| compound | symmetry | method | remark | theoretical band gap [eV] | expt. |
|---|---|---|---|---|---|
| SmCuSb$_2$ | P4/nmm | r²SCAN | 4f levels left out | 0.00 | - |
| C14 SrMg2 | P63/mmc | r²SCAN | - | 0.00 | - |
| alpha-tin monoselenide | Pnma | HSE06 | - | 0.94 | band gap = 0.88 eV (B29) |
| DyHfF$_7$ | P2$_1$ | HSE06 | 4f levels left out | 9.20 | - |
| C5H3O5N3 | Pna21 | HSE06 | - | 3.24 | - |
| YIn(AsO$_4$)$_2$ | I$\bar{4}$m2 | B3LYP | - | 4.51 | - |
| HgZn$_2$Se$_2$S | Cmc2$_1$ | HSE06 | - | 1.72 | - |
| Tl$_2$HgTe$_2$ | Pbam | HSE06 | - | 0.30 | - |